Simulation summary

V<sub>2</sub>NaKN<sub>4</sub> [Pmma, No. 51]
functional: r2SCAN+rVV10
formation energy from the elements: -0.93 eV atom⁻¹

rutile HfO<sub>2</sub>
functional: DFT (r2SCAN)
formation energy from the elements: -3.76 eV atom⁻¹
experimental value: HfO2 (phase not stated): formation enthalpy -3.959 eV/atom

Tl2SnSe2 [P-3m1]
functional: r2SCAN+rVV10
formation energy from the elements: -0.42 eV atom⁻¹

Pd<sub>2</sub>ZrY [Fm-3m, No. 225]
functional: DFT (PBE)
formation energy from the elements: -0.68 eV atom⁻¹

V<sub>3</sub>B [Cmcm, No. 63]
functional: DFT (PBE)
formation energy from the elements: -0.42 eV atom⁻¹

In<sub>7</sub>Zr<sub>2</sub>Mg [P4/mmm, No. 123]
functional: DFT (r2SCAN)
formation energy from the elements: -0.25 eV atom⁻¹

Cd<sub>2</sub>Au<sub>4</sub>Sr [I4/mmm, No. 139]
functional: DFT (r2SCAN)
formation energy from the elements: -0.52 eV atom⁻¹

Ta<sub>4</sub>HfGe<sub>3</sub>B [Cmcm, No. 63]
functional: DFT (PBE)
formation energy from the elements: -0.54 eV atom⁻¹

VCsCl<sub>3</sub> [P6<sub>3</sub>/mmc, No. 194]
functional: DFT (r2SCAN)
formation energy from the elements: -2.03 eV atom⁻¹

MgSeO<sub>4</sub> [Cmcm, No. 63]
functional: DFT (r2SCAN)
formation energy from the elements: -1.57 eV atom⁻¹
experimental value: MgSeO4 (phase not stated): formation enthalpy -968.51 kJ/mol, or -1.673 eV/atom (298 K)

Y3Au3Bi4 [I-43d]
functional: DFT (r2SCAN)
formation energy from the elements: -0.75 eV atom⁻¹

CoSrSi<sub>2</sub>O<sub>6</sub> [C2/c, No. 15]
functional: r2SCAN+U
formation energy from the elements: -2.87 eV atom⁻¹